DFT results

formula, symmetry, case, theory, remark, result
free pair of neutral cadmium and osmium atoms, -, energetically most favorable electronic state identified, scalar-relativistic r²SCAN, -, highest occupied orbital energy (0.9 Å apart) -5.20 eV; highest occupied orbital energy (1 Å apart) -5.20 eV; highest occupied orbital energy (1.1 Å apart) -5.23 eV; highest occupied orbital energy (1.2 Å apart) -4.57 eV; highest occupied orbital energy (1.3 Å apart) -4.52 eV; highest occupied orbital energy (1.4 Å apart) -4.60 eV
amorphous GaZnO_x (Ga/Zn = 1/5), -, "O atom (bonded to 1 Ga and 3 Zn; 2.84 Å from the defect) at an O vacancy (charge 0; the missing O was bonded to 1 Ga and 3 Zn; nearest metals Zn at 1.3 Å, Zn at 1.6 Å, Zn at 1.8 Å, Ga at 2.3 Å and Zn at 3.3 Å)", LAK on r²SCAN geometries, "such values missed their lab check; a learned potential made the glass; the sign means little, as η is near 1", quadrupole coupling C_Q of ¹⁷O -3.22 MHz
amorphous InZnO_x (In/Zn = 2/1), -, "O atom (bonded to 3 In and 1 Zn; 2.99 Å from the defect) at interstitial H (charge +1; as a hydroxyl; nearest metals Zn at 2.3 Å, In at 2.6 Å, In at 2.7 Å, In at 2.8 Å and In at 2.8 Å)", r2SCAN, "not checked against measurements; a learned potential made the glass; without the cell's charged background, about 0.2 eV higher per unit of positive charge; with the core hole its sign may differ", initial-state O 1s binding-energy shift (relative to its element's mean in the defect-free film) 0.11 eV; initial-state O 1s binding-energy shift (relative to the same atom without the defect) 0.15 eV
gaseous BH2Br, -, name: bromoborane, ωB97M-V//ωB97X-D3(BJ), -, B 2p share of the extra electron's orbital in the relaxed anion 78 %; Br 4p share of the extra electron's orbital in the relaxed anion 10 %; B 2s share of the extra electron's orbital in the relaxed anion 5 %; share of the extra electron's orbital in the relaxed anion that lies outside the free atoms' occupied shells 6 %; root-mean-square radius of the extra electron's orbital in the relaxed anion 1.9 Å
gaseous trimethoxy(propyl)silane (Si(nPr)(OMe)3), -, "C atom (bonded to 3 H and C), free molecule", HSE06 ΔSCF on r²SCAN+rVV10 geometries, -, "core-level C 1s binding energy (from the vacuum level, calibrated to one measured line) 290.44 eV; core-level C 1s binding-energy shift (relative to C bonded to 4 H in gaseous CH4) -0.40 eV"
a regular Ga-O bond near the interface of amorphous Al2O3 on amorphous In3GaZn2O8, -, "0.4 Å into the amorphous Al2O3 from interface 1, total charge 0, reaction: Ga-O + H2 → Ga-H + H-O", RPBE, one path at one site in one model; not checked against measurements, energy of the initial state relative to the neutral site alone and H2 in the gas 0.73 eV; energy of the transition state relative to the neutral site alone and H2 in the gas 2.22 eV; energy of the final state relative to the neutral site alone and H2 in the gas 2.16 eV
polar orthorhombic Hf0.5Zr0.5O2 with Ce substituting for 6.25% of the cations, -, "(111) film, equibiaxial strain 0%, one SQS realization, cell contents Hf15Zr15Ce2O64", r²SCAN+rVV10, not checked against measurements, lattice constant a 5.265 Å; lattice constant b 5.072 Å; lattice constant c 5.095 Å
gaseous RhO(OH), -, name: hydroxooxorhodium, r²SCAN-D4//ωB97X-D3(BJ), not checked against measurements; an electronic state is unsure, anion vertical detachment energy 2.43 eV
gas-phase dissociative ionization e⁻ + CoMe(CO) → CoMe⁺ + CO + 2 e⁻, -, -, CCSD(T)//ωB97X-D3(BJ), not checked against measurements; a large triples correction, thermochemical threshold energy at 0 K 9.07 eV
a-HfO2 (6.7 OH/nm²), -, "reaction C3H9Si* + H2 → C3H10Si + H* at a full inhibitor layer of (dimethylamino)trimethylsilane (bound by SiMe3(NMe2) + H* → SiC3H9* + C2H7N; 2.5 per nm²), surface cell area 1.19 nm², p = 10 Pa", transition-state theory on ωB97M-V//r²SCAN+rVV10, r2SCAN+rVV10 missed its lab check on layers' densities and losses; one patch of a glass that a learned potential made; with estimated vibrations, log10 of the rate constant of the reaction from the adsorbed state in s⁻¹ (250 °C) -13.6
wurtzite Al0.67Sc0.33N with Mg on 2.08% of the cation sites and Ti on 2.08% of the cation sites, -, "stress-free, one quasi-random Al30Sc16TiMgN48 cell, single domain", r²SCAN+rVV10, this method missed its lab check, "piezoelectric constant d33 25.7 pm/V; piezoelectric constant d31 -9.1 pm/V; piezoelectric constant d15 -2.2 pm/V; piezoelectric constant d33,f of a clamped film (along c) 13.39 pm/V"
F substituting for one Ru atom at a depth of 2.1 Å in Al/Ru-terminated RuAl(110), -, fluorine relaxes away from the ideal site, rev-vdW-DF2, this method missed its lab check on pure metals, "substitution energy (F taken from gaseous HF minus ½ H2, Ru returned to solid Ru) 1.76 eV; segregation energy (from the like site 4.2 Å deep, negative if this site is favored) -0.57 eV"
free pair of neutral zinc and zirconium atoms, -, "lowest-energy state found, zero impact parameter, as a function of c.m. collision energy", scalar-relativistic CCSD(T), "not checked against measurements; less sure, as one determinant describes the pair poorly", distance of closest approach (at 3 eV) 1.972 Å; distance of closest approach (at 10 eV) 1.648 Å
β-Ta2H, C222, axes a < b < c, PBEsol + Boltzmann transport with electron-phonon scattering, the same calculation in r2SCAN missed its lab check on Hall coefficients for a constant mean free path, ordinary weak-field Hall coefficient at 295 K (negative if electron-like) (field along a) 1.65 ×10⁻¹⁰ m³/C; ordinary weak-field Hall coefficient at 295 K (negative if electron-like) (field along b) 1.58 ×10⁻¹⁰ m³/C; ordinary weak-field Hall coefficient at 295 K (negative if electron-like) (field along c) 1.00 ×10⁻¹⁰ m³/C; ordinary weak-field Hall coefficient at 295 K (negative if electron-like) (averaged over directions) 1.41 ×10⁻¹⁰ m³/C; phonon-limited Hall mobility at 295 K (from the means over directions) 13 cm²/(V s)
gas-phase dissociative electron attachment e⁻ + tBu-amd → (CH3)3CNCNC(CH3)3 + CH3⁻, -, "parent molecule: the neutral radical of the N,N'-di-tert-butylacetamidinato ligand", r²SCAN-D4//ωB97X-D3(BJ), not checked against measurements, thermochemical threshold energy at 0 K 0.63 eV
a-InGaZnO4 obtained at a quenching rate of 270 K ps⁻¹, -, "O atom (bonded to 2 In and 2 Zn at 1.93 to 2.13 Å), quenched structure 7, no defects", HSE06 on r²SCAN geometries, such values missed their lab check; a learned potential made the glass, quadrupole coupling C_Q of ¹⁷O 3.41 MHz
gas-phase abstraction Ru(cymene)(chd) + H → Ru(cyclo[C(C(CH3)2)CHCHC(CH3)CHCH])(chd) + H2, -, "chd: 1,3-cyclohexadiene, cymene: p-cymene", transition-state theory with Eckart tunneling on PBE0-D3(BJ)//ωB97X-D3(BJ), not checked against measurements, "log10 of the rate constant in cm³ molecule⁻¹ s⁻¹ (100 °C, high-pressure limit) -11.6; log10 of the rate constant in cm³ molecule⁻¹ s⁻¹ (200 °C, high-pressure limit) -11.4; log10 of the rate constant in cm³ molecule⁻¹ s⁻¹ (300 °C, high-pressure limit) -11.2; log10 of the rate constant in cm³ molecule⁻¹ s⁻¹ (400 °C, high-pressure limit) -11.1"
wurtzite Al0.67Sc0.33N doped with 16.7% La on the cation sites, -, "(0001) film, equibiaxial strain +1%, one SQS realization, cell contents Al24Sc16La8N48", r²SCAN+rVV10, -, volume per cation site 26.29 Å³; c/a ratio 1.477; mean internal parameter u 0.4051; mean in-plane stress (positive if tensile) 2.0 GPa
zinc-blende GaSb, F-43m, Er on Ga's site, DD-RSH-CAM, -, "distance from the Er atom to its nearest neighbour, Sb (charge 0) 2.91 Å; displacement of the Er atom from the lattice site (charge 0) 2.27 Å"
amorphous GaZnO_x (Ga/Zn = 5/1), -, "Ga atom (neighbours O at 1.87, 1.91, 1.96 and 2.02 Å; H at 1.75 Å; nearest metal Ga at 2.95 Å; 1.75 Å from the defect) at an O vacancy holding one H (charge 0; as H on metal; the missing O was bonded to 3 Ga; nearest metals Ga at 1.3 Å, Ga at 1.7 Å, Ga at 2.8 Å, Ga at 3.3 Å and Ga at 3.5 Å)", LAK on r²SCAN geometries, a learned potential made the glass; this form is never the stable one in HSE06, net s spin on the atom (in its PAW sphere) 0.041 electrons; net p spin on the atom (in its PAW sphere) 0.042 electrons; net d spin on the atom (in its PAW sphere) 0.009 electrons
the aqueous cleavage of the Si-C bond of Si(OH)3-CH2SiH3 (a cluster model of SiC or SiCO) by HF, -, "3 further explicit waters, etchant at 1 mol/L, dissociative path", r²SCAN-D4/SMD//B3LYP-D4, "this method missed its lab check; in ωB97M-V/SMD it lies below a neighboring minimum, so is no barrier from that side", "Gibbs energy of the second transition state relative to the separated reactants (Si-C breaks and H transfer, 25 °C) 133.1 kJ/mol"
OH-terminated α-cristobalite SiO2(101) with 4.9 single Si-OH groups per nm², -, "band of the O-H stretch of OH bonded to Si (the lower in wavenumber of 2 such; one mode per cell) at the reacting site after the step O-H* + SiH2I2 → O-SiH2I* + HI, A_cell = 1.6 nm²", rev-vdW-DF2, not checked against measurements; the product may have lower forms, "infrared intensity (per cell, field normal to the surface) 150 km/mol"
orthorhombic ScGe (scandium monogermanide), "Cmcm, #63", r2SCAN-optimized geometry with lattice parameters c < a < b, PBEsol, -, ballistic conductance per area (across the (001) plane) 0.783 ×10¹⁵ S/m²; ballistic conductance per area (across the (100) plane) 0.232 ×10¹⁵ S/m²; ballistic conductance per area (across the (010) plane) 0.322 ×10¹⁵ S/m²; ballistic conductance per area (across the (110) plane) 0.254 ×10¹⁵ S/m²; ballistic conductance per area (across the (101) plane) 0.584 ×10¹⁵ S/m²; ballistic conductance per area (across the (011) plane) 0.736 ×10¹⁵ S/m²
β-trisilicon tetranitride, -, "Sb_Si, charge state +1, free-carrier scattering neglected, defect concentration 1 × 10²⁰ cm⁻³, directionally averaged", HSE06 (partly with r²SCAN force constants) + T-matrix and Boltzmann transport, the same calculation in r2SCAN missed its lab check on dopants that give free carriers; the defect's scattering is probably a little low; may not be converged in the phonon mesh; this method makes the pure crystal's conductivity far too high, lattice thermal conductivity at 200 K 96.5 W/(m K); lattice thermal conductivity at 400 K 58.9 W/(m K); lattice thermal conductivity at 600 K 43.5 W/(m K)
gas-phase reaction SeH(OEt) → Se + EtOH, -, -, transition-state theory on CCSD(T)//PBE0-D3(BJ), not checked against measurements; the products need a change of spin, log10 of the high-pressure rate constant in s⁻¹ (200 °C) -5.2; log10 of the high-pressure rate constant in s⁻¹ (300 °C) -2.0; log10 of the high-pressure rate constant in s⁻¹ (400 °C) 0.3
aqueous cleavage of the In-O bond of [In(OH)3-OSi(OH)3]⁻ (a cluster model of a silicate of In) by F⁻, -, "3 extra explicit H2O, [etchant] = 1 M, incoming ligand coordinates to the metal first", r²SCAN-D4/SMD//B3LYP-D4, "this method missed its lab check; continuum solvation is poor at so high a charge; includes the metal's uptake of water; the metal may hold too few waters; forms with a further bridge, which can be much lower, were left out", "Gibbs energy of the reactant complex relative to the separated reactants (25 °C) 0.2 kJ/mol; Gibbs energy of the first transition state relative to the separated reactants (In-F forms, 25 °C) 16.1 kJ/mol; Gibbs energy of the first intermediate relative to the separated reactants (with the bond whole and a new group other than water on the metal, 25 °C) -6.1 kJ/mol; Gibbs energy of the second transition state relative to the separated reactants (2 H transfers, 25 °C) 15.3 kJ/mol; Gibbs energy of the second intermediate relative to the separated reactants (with the bond whole and a new group other than water on the metal, 25 °C) 15.3 kJ/mol; Gibbs energy of the third transition state relative to the separated reactants (In-O breaks, 25 °C) 20.5 kJ/mol"
cyclo[C(CHCH3)CHCHCHCHCH]* → cyclo[C(CHCH2)CHCHCHCHCH]* + H* on Ru(0001), -, -, r²SCAN+rVV10//rev-vdW-DF2, the same calculation in rev-vdW-DF2 missed its lab check, activation barrier from the adsorbed reactant 0.64 eV
SnO2 (P42/mnm) with Ta on 3.12% of the Sn sites (8.6×10²⁰ cm⁻³), -, "periodic array of neutral dopants, at the undoped r2SCAN lattice, no spin-orbit coupling", HSE06 on r²SCAN geometries, not checked against measurements, shift of the valence band edge on doping (aligned at the host's cores) -0.031 eV; spectral weight kept by the valence band edge 99 %; share of the valence band edge on Ta 0.0 %; shift of the conduction band edge on doping (aligned at the host's cores) -0.028 eV; spectral weight kept by the conduction band edge 98 %; share of the conduction band edge on Ta 0.7 %
Al(dmap)I2 adsorbed on Al-terminated θ-CuAl2(001), -, dmap: 1-dimethylamino-2-propoxide, RPBE//rev-vdW-DF2, "the same calculation in rev-vdW-DF2 missed its lab check; some starts fell apart, so it may be short-lived", "adsorption energy (negative if bound) -0.63 eV; formation energy (against Al(s), CH4(g), H2O(g), NH3(g), HI(g) and H2(g)) 1.75 eV"
interstitial H at the (111) twin boundary in MnP-type NiSi, -, 0.88 solute atoms per nm², r2SCAN, not checked against measurements, segregation energy from the same sort of site in bulk NiSi (negative if bound) (most stable site) -0.81 eV
second transition state in the aqueous oxidation of the Ge-Si bond of Ge(SiH3)(OH)2-SiH3 (a cluster model of SiGe) by H2O2, -, "2 further explicit waters, etchant at 1 mol/L, multistep oxidation; at this point: H transfer", ωB97M-V/SMD//B3LYP-D4, -, Ge-Si Wiberg bond order (bond to the leaving group) 0.85; intrinsic atomic orbital charge on the central Ge 0.77 e; intrinsic atomic orbital charge on the leaving Si 0.60 e
elementary step Rh(PF3)2* + AlH3Cl* → RhH(PF3)2* + AlH2Cl* on Al/Rh-terminated RhAl(110), -, -, RPBE//rev-vdW-DF2, "only an estimate, as no saddle converged", activation barrier from the separately adsorbed reactants 2.09 eV